Calculated properties

| Crystal | Case | Method | Remark | Result |
|---|---|---|---|---|
| amorphous mixed oxide of indium, gallium and zinc in the atomic proportions 3:1:1 | O atom (bonded to 2 Ga and 1 Zn at 1.82 to 1.99 Å), defect-free, quenched sample 6 | HSE06 on r2SCAN geometries | such values missed their lab check; a learned potential made the glass | quadrupole coupling C_Q of ¹⁷O 4.18 MHz |
| ABC-type thermal ALD of Mo on Mo(111) (A = MoH2Cp2, B = O3, C = H2) | doses: 10 Pa for 2 s then 100 Pa for 10 s then 100 Pa for 10 s, with 5 s purges | a mean-field microkinetic model on optB88-vdW//rev-vdW-DF2 (worse than guessing on published processes) | this model missed its lab check; the precursor already loosens a ligand as it lands; the model has no sink for the precursor's carbon, so any that stays limits growth; saturation is unsure, as dense layers rebuild the surface | lowest temperature of the ALD window (scanned from 50 to 400 °C) 325 °C |
| GaP | Au_{Ga}, charge -2, atom: Ga with 4 P at 2.31 to 2.38 Å, 3.8 Å from the defect | PBEsol ΔSCF on r2SCAN geometries | such values missed their lab check, which had only other elements; one k-point can split like atoms by about 0.3 eV | core-level Ga 2p binding-energy shift (relative to the perfect crystal) -0.67 eV |
| a-Ga-Zn-O (cation ratio Ga:Zn = 1:5) | O atom (bonded to 4 Zn; 2.61 Å from the defect) at an O vacancy holding one H (charge +1; as H on metal; the missing O was bonded to 4 Zn; nearest metals Zn at 1.6 Å, Zn at 2.0 Å, Zn at 2.1 Å, Zn at 2.9 Å and Zn at 3.5 Å) | r²SCAN | not checked against measurements; a learned potential made the glass; without the cell's charged background, about 0.2 eV higher per unit of positive charge; with the core hole its sign may differ | initial-state O 1s binding-energy shift (relative to its element's mean in the defect-free film) -0.11 eV; initial-state O 1s binding-energy shift (relative to the same atom without the defect) -0.24 eV |
| a-In-Zn-O (cation ratio In:Zn = 1:5) | In atom (bonded to 6 O at 2.16 to 2.24 Å), defect-free, quenched sample 3 | HSE06 on r2SCAN geometries | such values missed their lab check, which had only other elements; a learned potential made the glass | quadrupole coupling C_Q of ¹¹⁵In 185 MHz |
| In2O3 in the amorphous state | O atom (neighbours In at 2.12 Å (which has 4 O), In at 2.15 Å (6 O), In at 2.32 Å (6 O), In at 2.35 Å (6 O); 3.56 Å from the defect) at interstitial H (charge -1; as H on metal; nearest metals In at 2.0 Å, In at 2.1 Å, In at 2.4 Å, In at 2.8 Å and In at 3.3 Å) | r²SCAN | such values missed their lab check; a learned potential made the glass; usually not the lowest form at this charge | quadrupole coupling C_Q of ¹⁷O 4.26 MHz; field-gradient asymmetry η 0.66 |
| GaAs | B_{Ga}-Vac_{Ga} associate, charge -1, spin 1, about Cs symmetry, nucleus: As with 4 Ga at 2.45 to 2.48 Å, 6.87 Å from the atom with the most spin, mean of 2 alike | PBEsol on HSE06 geometries | the isotropic part lacks core polarization; in a test radical the isotropic part was over 25% off the all-electron value | isotropic ⁷⁵As hyperfine coupling a 7.78 MHz; axial ⁷⁵As hyperfine coupling b (A∥ = a + 2b) 7.87 MHz |
| nitrided SiO2 on the polar faces of 4H-SiC | O vacancy (charge +2; 5.4 Å into the amorphous SiO2 from the interface at the C face (000-1) of 4H-SiC; nearest its centre are Si at 2.5 Å, O at 2.5 Å and O at 2.5 Å) in a stack | PBEsol on HSE06 geometries | atoms' shifts narrowly missed their lab check; one small model of the interface; not converged with the cell's size | initial-state O 1s binding-energy shift caused by the defect (one atom 4.0 Å from the defect's centre) 0.25 eV; initial-state Si 2p binding-energy shift caused by the defect (one atom 4.1 Å from the defect's centre) 0.40 eV; initial-state O 1s binding-energy shift caused by the defect (one atom 4.1 Å from the defect's centre) -0.08 eV; initial-state O 1s binding-energy shift caused by the defect (one atom 4.2 Å from the defect's centre) 2.61 eV |